{"compound": "Zr4CN", "space_group": "I41md", "method": "r2SCAN", "average volume per atom [A^3/atom]": 17}
{"compound": "monoclinic AlBO3", "space_group": "P21/c", "method": "r2SCAN", "ΔEf [eV/atom]": -2.9}